Li incorporated on the Al sublattice complexed with B incorporated on the Al sublattice in aluminum nitride (defect charge -2, C1 point symmetry) was studied in r²SCAN, where its bond length B-N (the shortest at the defect) equals 1.542 Å and its net spin moment equals 0 μB.